DFT results

MgPt7As2 in I4/mmm | r2SCAN meta-GGA | average atomic basin volume of magnesium from Bader analysis: 5.0 Å^3 | average atomic basin volume of platinum from Bader analysis: 18.8 Å^3 | average atomic basin volume of arsenic from Bader analysis: 13.1 Å^3
MgCoNi in #38 | r2SCAN meta-GGA | mean atoms-in-molecules (AIM) charge on Mg: 1.58 e | mean atoms-in-molecules (AIM) charge on Co: -0.66 e | mean atoms-in-molecules (AIM) charge on Ni: -0.92 e
NbIrGa in P-6m2 | r2SCAN meta-GGA | density of states at the Fermi level: 0.37 per eV per atom
CsNaLaCl5 in #15 | r²SCAN+rVV10 | mean atoms-in-molecules (AIM) charge on Cs: 0.89 e | mean atoms-in-molecules (AIM) charge on Na: 0.89 e | mean atoms-in-molecules (AIM) charge on La: 2.13 e | mean atoms-in-molecules (AIM) charge on Cl: -0.78 e